Simulation summary

Cs2TlTiCl6 (space group R-3), neutral Tl interstitial, 30-atom cell
functional: GGA-PBEsol
computed largest gap near EF: 2.501 eV
computed HOMO-LUMO energy gap ΔEHL: 0.000 eV

Nb4Au (space group C2/m), (100) surface, 20.2 Å film
functional: PET-MAD-S 1.6 (machine-learned potential)
surface energy γ: 3.31 J/m2

Cd3Hg2S4Se (space group #119), (100)-oriented surface, 6.3 Å thick
functional: HISS
IP: 6.20 eV

RuPtZnAl intermetallic (space group #216), neutral antisite Al on the Ru sublattice, 32 atoms per supercell
functional: r²SCAN
mean radial shift ⟨Δr⟩ of the defect's first neighbours (negative if inward): 0.083 Å
maximum atomic displacement in the host lattice: 0.115 Å